Simulation summary

HSE06 on r2SCAN geometries run on added La atom in a-Si₃N₄, ground-state site in each structural model, averaged over models (remark: not checked against measurements; a learned potential made the glass; the guest binds to a flaw of the glass in some cells; a charge between them is left out, as it didn't stay on the guest) finished: (3+/+) defect level above the top of the valence band = 1.55 eV
DD-r2SCAN run on cubic Y₂O₃, F_O–N_O pair, most favourable atomic arrangement for each defect charge (remark: its two charges lie on unlike sites or axes; not checked against measurements) finished: (+/0) defect level above the top of the valence band = 2.97 eV, pressure derivative of the (+1/0) level position above the valence-band maximum = -1 meV/GPa, rate of change with pressure of EC − ET for the (+1/0) level = 30 meV/GPa
DD-r2SCAN run on GaN, W_Ga, most favourable atomic arrangement for each defect charge (remark: not checked against measurements) finished: (3+/2+) defect level above the top of the valence band = 1.59 eV, pressure derivative of the (+3/+2) level position above the valence-band maximum = -14 meV/GPa, rate of change with pressure of EC − ET for the (+3/+2) level = 52 meV/GPa
r2SCAN with HSE06 band edges run on AlN, Au_Al (remark: spin-orbit coupling matters here, and is left out; less sure for a partly filled d or f shell; the host's gap may be too narrow) finished: (2+/+) defect level above the top of the valence band = 0.30 eV, (2+/+) defect level below the bottom of the conduction band = 5.30 eV, (+/0) defect level above the top of the valence band = 1.42 eV, (+/0) defect level below the bottom of the conduction band = 4.18 eV, (0/−) defect level above the top of the valence band = 2.20 eV, (0/−) defect level below the bottom of the conduction band = 3.40 eV
DD-r2SCAN run on zinc-blende SiGe, V_Ge–Fᵢ pair, ordered alloy, lowest-energy configuration for each charge state (remark: the spin is unsure; not checked against measurements) finished: (−/2−) defect level above the top of the valence band = 1.01 eV, pressure derivative of the (-1/-2) level position above the valence-band maximum = -2 meV/GPa, rate of change with pressure of EC − ET for the (-1/-2) level = -14 meV/GPa
DD-r2SCAN run on monoclinic InGaZnO₄ [P2/m], Zn_In, no cation disorder, lowest-energy defect geometry at each charge (remark: not checked against measurements) finished: (+/0) defect level above the top of the valence band = 0.70 eV, pressure derivative of the (+1/0) level position above the valence-band maximum = -25 meV/GPa, rate of change with pressure of EC − ET for the (+1/0) level = 48 meV/GPa
r2SCAN with HSE06 band edges + a polaron self-interaction correction run on quartz (SiO₂) [P3₂21], Zn_Si (remark: an unsure finite-size correction; may be too deep; the host's gap may be too narrow; the carriers probably lie mostly on the host's atoms) finished: (−/2−) defect level above the top of the valence band = 4.43 eV, (−/2−) defect level below the bottom of the conduction band = 3.37 eV
dielectric-dependent range-separated hybrid r2SCAN run on germanium atom replacing tin in a free-standing 1T-SnSe₂ monolayer (remark: depends on the cell's size; the defect holds the carrier little better than the perfect sheet does; one charge is never the lowest in HSE06 (negative U); such values missed their lab check) finished: (+/0) defect level above the top of the valence band = 0.10 eV, (+/0) defect level below the bottom of the conduction band = 2.26 eV, (+1/0) charge transition level relative to the vacuum level = -6.95 eV
r2SCAN with HSE06 band edges run on monoclinic GaAl₇N₈ [Cm], Tiᵢ, ordered alloy (remark: a lower state may be missing; less sure for a partly filled d or f shell; a charge may not be stable; the host's gap may be too narrow) finished: (0/−) defect level above the top of the valence band = 4.68 eV, (0/−) defect level below the bottom of the conduction band = 0.54 eV, (−/2−) defect level above the top of the valence band = 4.82 eV, (−/2−) defect level below the bottom of the conduction band = 0.41 eV
DD-PBE0 on r2SCAN geometries run on an extra Cu atom in amorphous WO3, mean over cells' lowest sites (remark: not checked against measurements; a learned potential made the glass) finished: (2+/+) defect level above the top of the valence band = 3.77 eV
G0W0 from r2SCAN + r2SCAN relaxation energies run on 4H-SiC [P6₃mc], Feᵢ (remark: a lower state may be missing; less sure for a partly filled d or f shell; the host's gap may be too narrow; not converged with the cell's size; not checked against measurements) finished: (−/2−) defect level above the top of the valence band = 2.81 eV
DD-RSH-CAM run on tetragonal PbTiO₃, P_Ti (remark: this method missed its lab check) finished: (+/0) defect level above the top of the valence band = 2.72 eV, (+/0) defect level below the bottom of the conduction band = 1.16 eV, (0/−) defect level above the top of the valence band = 3.58 eV, (0/−) defect level below the bottom of the conduction band = 0.30 eV
G0W0 from r2SCAN + r2SCAN relaxation energies run on hafnon (HfSiO₄), Clᵢ (remark: a lower state may be missing; a charge may not be stable; the host's gap may be too narrow; not converged with the cell's size; not checked against measurements) finished: (+/0) defect level above the top of the valence band = 3.06 eV
r2SCAN+rVV10 run on S adsorbed on free-standing monolayer 1T-SnS₂ (remark: one charge is never the lowest in HSE06 (negative U); such values missed their lab check) finished: (2+/+) defect level above the top of the valence band = 0.29 eV, (2+/+) defect level below the bottom of the conduction band = 1.66 eV, (+2/+1) charge transition level relative to the vacuum level = -6.82 eV, (+/0) defect level above the top of the valence band = 0.33 eV, (+/0) defect level below the bottom of the conduction band = 1.62 eV, (+1/0) charge transition level relative to the vacuum level = -6.78 eV
HSE06 (relaxed in HSE06) run on O interstitial in an amorphous Ga-Zn mixed oxide (Ga:Zn = 1:2 by moles of metal), site relaxing to an O–O peroxide dimer in the 0 charge state, with neighbors Ga at 1.90 Å and Zn at 2.08 Å on one end, two Zn at 1.92 and 1.98 Å on the other (remark: a learned potential made the glass; not checked against measurements, and a related check on crystals missed; one site in one model) finished: (0/2−) defect level above the top of the valence band = 1.52 eV
DD-r2SCAN run on tetragonal GeO₂, Mo_Ge, most favourable atomic arrangement for each defect charge (remark: not checked against measurements) finished: (2+/+) defect level above the top of the valence band = 1.09 eV, pressure derivative of the (+2/+1) level position above the valence-band maximum = -8 meV/GPa, rate of change with pressure of EC − ET for the (+2/+1) level = 60 meV/GPa
G0W0 from r2SCAN + r2SCAN relaxation energies run on α-Si₃N₄, S_N, at the 6c position, 3 × Si at ⟨d⟩ = 1.73 Å (remark: a charge may not be stable; the host's gap may be too narrow; not converged with the cell's size; not checked against measurements) finished: (−/2−) defect level above the top of the valence band = 5.79 eV
r2SCAN with HSE06 band edges run on B-Ta₂O₅, Re_Ta (remark: spin-orbit coupling matters here, and is left out; less sure for a partly filled d or f shell; a charge may not be stable; the host's gap is unsure) finished: (2−/3−) defect level above the top of the valence band = 4.39 eV, (2−/3−) defect level below the bottom of the conduction band = 0.35 eV
r2SCAN run on α-Al₂O₃, Se_O, net spin 1 μB at charge +3 and 0 μB at charge +2, in a metastable form at charge +3 and +2 (remark: one charge is never the lowest (negative U); this method missed its lab check) finished: (3+/2+) defect level above the top of the valence band = 1.71 eV, (3+/2+) defect level below the bottom of the conduction band = 5.44 eV
r2SCAN+rVV10 + spin-orbit coupling run on freestanding monolayer h-BN with Pd substituted at the N site (remark: such values missed their lab check) finished: (+/0) defect level above the top of the valence band = 1.79 eV, (+1/0) charge transition level relative to the vacuum level = -4.25 eV, (0/−) defect level above the top of the valence band = 4.47 eV, (0/-1) charge transition level relative to the vacuum level = -1.57 eV
HSE06 run on monoclinic HfO₂, Tiᵢ (remark: a lower state may be missing; less sure for a partly filled d or f shell; the host's gap may be too narrow; this method missed its lab check) finished: (4+/3+) defect level above the top of the valence band = 2.18 eV, (4+/3+) defect level below the bottom of the conduction band = 3.51 eV, (3+/2+) defect level above the top of the valence band = 3.25 eV, (3+/2+) defect level below the bottom of the conduction band = 2.43 eV, (2+/+) defect level above the top of the valence band = 4.11 eV, (2+/+) defect level below the bottom of the conduction band = 1.57 eV
HISS run on ZnO, Rh_Zn, M_tot = 1 μ_B at q = +2, M_tot = 2 μ_B at q = +1 (remark: this method missed its lab check) finished: (2+/+) defect level above the top of the valence band = 0.93 eV, (2+/+) defect level below the bottom of the conduction band = 2.53 eV
rev-vdW-DF2 run on hafnium atom replacing sulfur in a free-standing 1T-HfS₂ monolayer (remark: such values missed their lab check) finished: (0/−) defect level above the top of the valence band = 1.36 eV, (0/−) defect level below the bottom of the conduction band = -0.13 eV, (0/-1) charge transition level relative to the vacuum level = -5.16 eV, (−/2−) defect level above the top of the valence band = 1.77 eV, (−/2−) defect level below the bottom of the conduction band = -0.55 eV, (-1/-2) charge transition level relative to the vacuum level = -4.75 eV
HSE06 run on N on S's site in free-standing monolayer MoS2 (2H) under 2% biaxial tension (remark: such values missed their lab check) finished: (+/0) defect level above the top of the valence band = -0.05 eV, (+/0) defect level below the bottom of the conduction band = 1.80 eV, (+1/0) charge transition level relative to the vacuum level = -6.33 eV, (0/−) defect level above the top of the valence band = 1.01 eV, (0/−) defect level below the bottom of the conduction band = 0.74 eV, (0/-1) charge transition level relative to the vacuum level = -5.27 eV
DD-RSH-CAM run on α-AlF₃, Ta_Al (remark: spin-orbit coupling matters here, and is left out; less sure for a partly filled d or f shell; the host's gap may be too wide) finished: (−/2−) defect level above the top of the valence band = 13.43 eV, (−/2−) defect level below the bottom of the conduction band = 2.08 eV
DD-RSH-CAM run on tungstenite (WS₂) [P6₃/mmc], Er_W (remark: a charge may not be stable; this method missed its lab check; 4f levels left out) finished: (2−/3−) defect level above the top of the valence band = 1.57 eV, (2−/3−) defect level below the bottom of the conduction band = 0.05 eV
r2SCAN run on N on O's site in amorphous In-Ga-Zn oxide (In:Ga:Zn = 2:1:3), at an O site originally bonded to Zn at 1.85 Å, Zn at 2.10 Å, In at 2.15 Å (remark: a learned potential made the glass; not checked against measurements, and a related check on crystals missed; one site in one model) finished: (+/−) defect level above the top of the valence band = 0.56 eV
HSE06 run on monoclinic InAl₇N₈ [Cm], C_Al, atomically ordered alloy, substitution at the 4b Wyckoff site, 4 neighbouring N atoms, average site–N distance 1.89 Å (remark: the host's gap may be too narrow; this method missed its lab check) finished: (+/0) defect level above the top of the valence band = 3.35 eV, (+/0) defect level below the bottom of the conduction band = 1.20 eV, (0/−) defect level above the top of the valence band = 3.91 eV, (0/−) defect level below the bottom of the conduction band = 0.64 eV
HSE06 run on hexagonal La₂O₃, V_La, spin state with total moment 1 μB for defect charge 0 and 0 μB for defect charge -1, metastable form of the defect at charge 0 (remark: the same atoms are lower as another defect; the host itself traps this carrier about as well) finished: (0/−) defect level above the top of the valence band = 0.67 eV, (0/−) defect level below the bottom of the conduction band = 4.57 eV
HSE06 run on titanium ad-atom on a free-standing SnO sheet one layer thick (remark: the defect holds the carrier little better than the perfect sheet does; the electrons may not be bound; the same atoms are lower as another defect; one charge is never the lowest in HSE06 (negative U); an unsure charge correction; such values missed their lab check) finished: (−/2−) defect level above the top of the valence band = 4.17 eV, (−/2−) defect level below the bottom of the conduction band = -0.18 eV, (-1/-2) charge transition level relative to the vacuum level = -1.93 eV
DD-RSH-CAM run on YAG (Y₃Al₅O₁₂), As_O (remark: an unsure finite-size correction; the host's gap may be too wide; this method missed its lab check) finished: (5+/3+) defect level above the top of the valence band = 3.52 eV, (5+/3+) defect level below the bottom of the conduction band = 4.57 eV
G0W0 from r2SCAN + r2SCAN relaxation energies run on triclinic HfZrO₄ [P1̄], N_O, ordered alloy, Wyckoff 2i, site environment 1 Hf + 2 Zr + 1 O, d_avg = 2.20 Å (remark: the host's gap may be too narrow; not converged with the cell's size; not checked against measurements) finished: (2+/0) defect level above the top of the valence band = 1.89 eV, (0/−) defect level above the top of the valence band = 2.08 eV